Computed values

formula, symmetry, case, method, remark, result
TiCuGeSi, "P4/nmm, tetragonal", "neutral Si vacancy (V_Si), simulation box of 32 atoms", DFT-r2SCAN, -, mean outward shift of the defect site's first shell of neighbours 0.028 Å; largest shift of a host atom 0.077 Å
BaSr2Zn, "P4/mmm, tetragonal", "(110) surface plane, 11.2 Å thick film", SOGGA, -, theoretical band gap 0.0 eV
La5PtZn4, P4/mmm, -, PET-OMAD-S (machine-learned potential), -, volume 25 Å³/atom
CeCuOTe, "P4/nmm, tetragonal", "(100) surface plane, 4.0 Å thick film", DFT-HSE06, doubtful, electron affinity 2.5 eV
L12-ordered AgCu3, -, -, rev-vdW-DF2, -, density of states within about 0.2 eV of the Fermi level 0.306 states/eV per atom
GeSeTe, "P3m1, trigonal", "two-dimensional crystal, 3 ML", r2SCAN+rVV10, doubtful, work function 5.3 eV
KAu2PSe4, "I222, orthorhombic", -, DFT-r2SCAN, -, theoretical widest gap near the Fermi level 1.260 eV; theoretical gap between filled and empty levels 1.260 eV
Fe2Pd8Au, "C2/m, monoclinic", "(001) surface plane, 11.8 Å thick film", DFT-r2SCAN, -, work function 4.5 eV
Sc6InN7, "R-3, rhombohedral", "neutral interstitial O (O_i), 28-site supercell, all Δμ = 0 relative to the elemental phases", WC, doubtful: it includes the strain energy of another functional's geometry, formation energy 0.6 eV
CoPtNi2Al4, "P4mm, tetragonal", "Mn incorporated on the Co sublattice (Mn_Co), 1 of 4 replaced", PET-OMat-S (machine-learned potential), -, substitution energy 0.6 eV
MoRh2Al, "P4/mmm, tetragonal", -, DFT-PBEsol, -, volume 14 Å³/atom
Ba2MgAl2As4, "P-1, triclinic", -, DFT-HSE06, -, theoretical widest gap near the Fermi level 0.886 eV; theoretical gap between filled and empty levels 0.886 eV